DFT results

| crystal | space group | case | theory | remark | result |
|---|---|---|---|---|---|
| Ti3Mo3Ru7 | R3m | Hf substituting for Mo (next to 4 Mo and 12 Ru), 1 in 12 | GGA-PBEsol | - | density of states N(E) averaged over approximately EF ± 0.4 eV 1.177 states/eV per atom |
| Al2PAs | I-42d, tetragonal | - | DFT-LDA | - | harmonic average of the effective mass of holes over crystal directions 0.284 m0 |
| NaHf2VF11 | C2/m | neutral F vacancy (site 5 of 5), 30-atom cell | WC | - | total magnetic moment per cell 7 Bohr magnetons; largest local spin magnetic moment μ_spin 3.201 Bohr magnetons |
| La6SnP2Se3 | P-1, triclinic | Te_{Se} (site 1 of 2), 1 of 9 replaced | GGA-PBEsol | - | energy of substitution 1.1 eV |
| NiSb2 | Pa-3 | (001) surface, 6.2 Å film | HSE06 hybrid DFT | - | density of states N(E) averaged over approximately EF ± 0.2 eV 0.184 states/eV per atom |
| CoGaSn | F-43m, cubic | Pb_{Ga}, 1 of 8 replaced | revTPSS | - | density of states N(E) averaged over approximately EF ± 0.4 eV 0.705 states/eV per atom |
| Ti2VC3 | I4/mmm, tetragonal | - | PET-OMat-S (machine-learned potential) | - | formation enthalpy -0.7 eV per atom |
| Pt3TeS5 | Cm | sheet, 2 layers | r2SCAN+D3(BJ) | - | average nearest-neighbor distance 2.410 Å; z_max − z_min of the atomic positions 8.320 Å; mean layer spacing 5.386 Å |
| Ta2WMoS8 | P-6m2, hexagonal | Sb_{W}, 1 of 4 replaced | MS1 | doubtful: it includes the strain energy of another functional's geometry | energy of substitution 4.7 eV |
| A15 Ta3Sn | - | Cr_{Sn}, 1 of 8 replaced | MACE-MPA-0 (machine-learned potential) | - | energy of substitution 0.9 eV |
| Sn7ZnO8 | Amm2, orthorhombic | Va_{Sn}^{0} (site 1 of 5), 32-atom host supercell, chemical potentials taken from the elemental phases | r2SCAN+D3(BJ) | - | formation energy 2.2 eV |
| SrRhGa3(100) surface | I4mm, tetragonal | thickness t = 13.0 Å | rev-vdW-DF2 | - | E_vac − EF 3.7 eV |
| Ag2CuSbTe4(100) surface | I-42m, tetragonal | thickness t = 15.5 Å | GGA-PBEsol | - | E_vac − EF 4.9 eV |
| Ag3Br2Cl2(110) surface | P-1, triclinic | thickness t = 9.2 Å | HSE06 hybrid DFT | doubtful: it includes the strain energy of another functional's geometry | E_surf 0.1 J m-2 |
| Rb2ReBr6 | Fm-3m, cubic | - | GGA-PBEsol | not the ground state | isotropic shear modulus μ (Hill approximation) 7.02 GPa; Young's modulus E in the Hill approximation 17.88 GPa; elastic constant C11 20.00 GPa; elastic constant C12 9.79 GPa; elastic constant C44 8.69 GPa; largest local spin magnetic moment μ_spin 2.298 Bohr magnetons |
| Ca6MoO8 | Fm-3m | neutral O vacancy (6-fold site), 30-atom cell, from the pure elements | GGA-PBEsol | - | formation energy 7.0 eV |